compound; symmetry; theory; spin splitting of the valence band [meV]; k-linear spin-splitting coefficient of the valence band [eV Å]; conduction band spin-splitting energy [meV]; conduction band spin splitting parameter αc [eV Å]
Ba2PdTiO6; Fm-3m, no. 225; r2SCAN with spin–orbit coupling; 0.00; 0.00; 0.00; 0.00